DFT results

- GdCd2 (P6/mmm), Lu substituting for Gd, 25% Lu: PBEsol+U D(E) averaged from about 0.4 eV below to about 0.4 eV above EF 0.627 states/eV per atom, near-EF spin polarization 13.64 %, net spin magnetization integrated over the cell 23.05 μB, maximum spin magnetic moment on a single atom 7.069 μB
- Ti3VCo4 (P4/mmm), (110) surface, 8.3 Å film: DFT-PBEsol D(E) averaged from about 0.2 eV below to about 0.2 eV above EF 1.008 states/eV per atom, near-EF spin polarization 22.91 %, maximum spin magnetic moment on a single atom 0.943 μB
- orthorhombic LiMnO2 (lithium manganese oxide) (No. 70), neutral O self-interstitial (O(i)), 32-atom cell, from the pure elements: DFT-r2SCAN E_form 2.10 eV
- tetragonal Cd6ZnS7 (cadmium zinc sulfide) (No. 119), neutral S vacancy (V(S)) (site 1 of 4), 28-atom cell, from the pure elements: optB88-vdW E_form 2.66 eV
- BeSnSb2 (beryllium tin antimonide), (110)-oriented film, about 11 Å thick (on the ordered crystal's own axes), with As for the outermost Sb: DFT-HSE06 calculated min. direct gap 0.789 eV
- tetragonal Ni-Cu-In compound Ni2CuIn (No. 119): PET-OMat-S (machine-learned potential) Voigt–Reuss–Hill shear modulus 38.27 GPa, Hill Young's modulus EH 105.2 GPa, elastic modulus C11 170.4 GPa, elastic modulus C12 116.8 GPa, elastic modulus C13 130.5 GPa, elastic modulus C33 160.0 GPa
- rhombohedral RbYbO2 (rubidium ytterbium oxide) (No. 166), N-for-O substitution (N(O)), 1 in 14: DFT-r2SCAN (remark: doubtful) D(E) averaged from about 0.4 eV below to about 0.4 eV above EF 2.026 states/eV per atom
- monoclinic Mg2Si3O8 (No. 12), (110) face, 4.7 Å film: DFT-HSE06 mean nearest-neighbour distance 1.682 Å, z_max − z_min of the slab's atomic positions 4.872 Å, minimum nearest-neighbour distance 1.566 Å
- AsS2 (C2), sheet, 2 layers: mTASK (remark: doubtful: the cells may differ in a second way, such as a distortion that only some of them made, so their differences needn't come from the stated change) ionization energy 5.83 eV
- tetragonal Ru-Sn compound RuSn2 (No. 140), Sr-for-Ru substitution (Sr(Ru)), 1 in 8: DFT-HSE06 D(E) averaged from about 0.4 eV below to about 0.4 eV above EF 0.359 states/eV per atom
- orthorhombic HPN2 (No. 19), neutral N vacancy (V(N)) (2-fold site), 32-atom cell, from the pure elements: DFT-HSE06 E_form 3.29 eV
- orthorhombic CdZnGeO4 (No. 24), Si-for-Ge substitution (Si(Ge)), 1 in 4: rSCAN (remark: doubtful: it includes the strain energy of another functional's geometry) substitutional energy -3.53 eV